transition-state theory on rev-vdW-DF2//r2SCAN+rVV10 predicts that the reaction MoCl5 → MoCl4* + Cl* at a full inhibitor layer of octylphosphonic acid (bound by OctPO3H2 → PC8H18O3* + ½ H2; 5.4 per nm²) on clean W(110) (10 Pa gas pressure, 1.48 nm² cell) (remark: not checked against measurements; an inhibitor lifts off the surface, over an unknown barrier; each molecule is taken to wait as the bound ion; from a constrained structure, not a true saddle; includes a rearrangement of the surface; the adsorbed precursor is ionized, so this holds only at about one per cell; the inhibitors move aside, over an unknown barrier; the top may be a constrained point on the way into the layer; with estimated vibrations) has a log10(net TOF / s⁻¹) at 250 °C, without competing reactions of -8.1, a log10(net TOF / s⁻¹) at 400 °C, without competing reactions of -6.5 and a log10(net TOF / s⁻¹) at 550 °C, without competing reactions of -5.7.
transition-state theory on HSE06-D3(BJ)//r2SCAN+rVV10 predicts that the reaction Cl* + Hf(MeCp)2Me(OMe) → Me* + Hf(MeCp)2Cl(OMe) (Hf(MeCp)2Me(OMe) = methoxo(methyl)bis(methylcyclopentadienyl)hafnium) on monoclinic HfO2(-111) chlorinated to 2.3 Cl/nm² at terminal sites and 6.9 Cl/nm² at bridging sites (10 Pa gas pressure, 1.31 nm² cell) (remark: r2SCAN+rVV10 missed its lab check on sticking probabilities; includes the strain of a crowded layer) has a log10(net TOF / s⁻¹) at 150 °C, without competing reactions of -14.0, a log10(net TOF / s⁻¹) at 250 °C, without competing reactions of -12.1, a log10(net TOF / s⁻¹) at 350 °C, without competing reactions of -10.8 and a log10(net TOF / s⁻¹) at 450 °C, without competing reactions of -9.9.
transition-state theory on r2SCAN+rVV10 predicts that the reaction Ru(EtCp)2 → C14H17Ru* + H* (by C-H scission, with the H going to the surface's O; Ru(EtCp)2 = bis(ethylcyclopentadienyl)ruthenium) at a full inhibitor layer of aniline (bound by aniline → C6H6N* + ½ H2; 4.0 per nm²), less one molecule per cell, on ruthenium (0001) surface with an ordered (2×2) oxygen adlayer in hcp hollows at 1/4 monolayer coverage (10 Pa gas pressure, 1.76 nm² cell) (remark: not checked against measurements; an unconfirmed saddle; the product can fall back, so it assumes a further step that takes 1 s; with estimated vibrations) has a log10(net TOF / s⁻¹) at 150 °C, without competing reactions of -12.7, a log10(net TOF / s⁻¹) at 250 °C, without competing reactions of -13.0 and a log10(net TOF / s⁻¹) at 350 °C, without competing reactions of -13.1.
transition-state theory on HSE06-D3(BJ)//r2SCAN+rVV10 gives the reaction O-H* + Co(iPr-amd)2 → O-Co(iPr-amd)* + HiPr-amd (Co(iPr-amd)2 = bis(N,N'-diisopropylacetamidinato)cobalt) at a full inhibitor layer of (dimethylamino)trimethylsilane (bound by SiMe3(NMe2) + H* → SiC3H9* + C2H7N; 0.7 per nm²) on methylated amorphous SiO2 (a model of SiOCH), with 2.8 Si-CH3 and 1.4 OH per nm² (1.45 nm² cell, gas at 10 Pa) (remark: not checked against measurements; from a constrained structure, not a true saddle; one patch of a glass that a learned potential made; the slab may have a lower form; with estimated vibrations) an activation energy of the reaction from the adsorbed state, from the local Arrhenius slope at 250 °C of 0.39 eV, a log10 of the rate constant from the adsorbed state in s⁻¹ at 250 °C of 7.7 and a log10 of the reaction probability per surface collision at 250 °C of -6.0.
transition-state theory on optB88-vdW//r2SCAN+rVV10 predicts that the reaction Mn(iPr-amd)2 → Mn(iPr-amd)* + iPr-amd* (Mn(iPr-amd)2 = bis(N,N'-diisopropylacetamidinato)manganese) on clean Cu(111) (10 Pa gas pressure, 1.48 nm² cell) (remark: r2SCAN+rVV10 missed its lab check on sticking probabilities; crowded by its periodic images; from a constrained structure, not a true saddle; the adsorbed molecule has a nearly broken bond; the product can fall back, so it assumes a further step that takes 1 s; with estimated vibrations) has a log10(net TOF / s⁻¹) at 150 °C, without competing reactions of 3.0, a log10(net TOF / s⁻¹) at 250 °C, without competing reactions of 2.8, a log10(net TOF / s⁻¹) at 350 °C, without competing reactions of 1.4 and a log10(net TOF / s⁻¹) at 450 °C, without competing reactions of -1.0.
transition-state theory on optB88-vdW//r2SCAN+rVV10 gives the reaction O-[C6H11]* + Ru(EtCp)2 → O-Ru(EtCp)* + [C6H11]EtCp* (Ru(EtCp)2 = bis(ethylcyclopentadienyl)ruthenium) at a full inhibitor layer of 3-hexyne (bound by hexyne + H* → C6H11*; 2.8 per nm²), less one molecule per cell, on native oxide of Co metal (wurtzite CoO(0001) model, 5.7 bridging OH groups per nm²) (10 Pa gas pressure, 1.40 nm² cell) (remark: not checked against measurements; a higher saddle may lie on the way; an unconfirmed saddle; the product can fall back, so it assumes a further step that takes 1 s; this method nearly closes the oxide's gap; with estimated vibrations) a log10(net TOF / s⁻¹) at 150 °C, without competing reactions of -26.1, a log10(net TOF / s⁻¹) at 250 °C, without competing reactions of -21.9 and a log10(net TOF / s⁻¹) at 350 °C, without competing reactions of -20.6.
rev-vdW-DF2//r2SCAN+rVV10 gives the reaction MoCl5 → MoCl4* + Cl* at a full inhibitor layer of (dimethylamino)trimethylsilane (bound by SiMe3(NMe2) → SiC3H9* + C2H6N*; 1.1 per nm²) on (2×1) oxygen-covered Mo(110) surface (½ ML in threefold sites) (1.82 nm² supercell) (remark: not checked against measurements; other bonds change too; the inhibitors move aside, over an unknown barrier) a reaction energy from the separated reactants to the adsorbed products of -2.99 eV.
transition-state theory on rev-vdW-DF2//r2SCAN+rVV10 predicts that the reaction Si-H* + MoCl5 → Si-Cl* + MoHCl4 at a full inhibitor layer of (dimethylamino)trimethylsilane (bound by SiMe3(NMe2) + H* → SiC3H9* + C2H7N; 3.4 per nm²), less one molecule per cell, on Si(100)-(2×1) surface with one OH and one H per dimer and all OH groups aligned on one side of the row (10 Pa gas pressure, 1.18 nm² cell) (remark: not checked against measurements; an electron may have moved between the precursor and the surface; an unconfirmed saddle; with estimated vibrations) has an activation energy of the reaction from the adsorbed state, from the local Arrhenius slope at 400 °C of 1.44 eV and a log10 of the rate constant from the adsorbed state in s⁻¹ at 400 °C of 1.5.